DFT results

At the AK13 level, YbFe2O4 [C2/m] (remark: 4f moments left out) shows a net spin moment of 0.00 μB per atom.
According to HSE06, BaSrFe2O6 [P4/mmm] (+2.25% shear strain between [001] and [100]) has a net spin moment of 0.80 μB per atom.
At the HSE06 level, Co2OS [Pmmn, No. 59] (with the lattice vectors of Mg2OS) shows a net spin moment of 1.00 μB per atom.
At the HSE06 level, fluorite-type neptunium dihydride (ε_biax = +2.4% in the (001) plane) (remark: not the ground state) shows a net spin moment of 1.20 μB per atom.
At the PBEsol level, GdCoPb5 [P4/mmm] (+2% biaxial strain in the (001) plane) shows a net spin moment of 1.11 μB per atom.
At the r²SCAN+rVV10 level, CuCo5MoTa [P4/mmm, No. 123] shows a net spin moment of 0.12 μB per atom.
According to LDA+U, FeCs2BrF6 [I4/mmm, No. 139] has a net spin moment of 0.50 μB per atom.
At the r2SCAN level, Ni3IrV4 [R-3m, No. 166] (remark: doubtful) shows a net spin moment of 0.30 μB per atom.
According to mBEEF, VK2Br6 [Fm-3m, No. 225] (spin-polarized, FM) has a net spin moment of 0.11 μB per atom.
According to r²SCAN+rVV10, Ti5Mo4Co [P4/mmm] has a net spin moment of 0.02 μB per atom.
According to PBEsol, PtRhCo8 [P4/m] (+1% biaxial strain in the (001) plane) has a net spin moment of 1.45 μB per atom.
At the SOGGA11 level, Au3Ni3Mn2 [Pmmm, No. 47] shows a net spin moment of 1.16 μB per atom.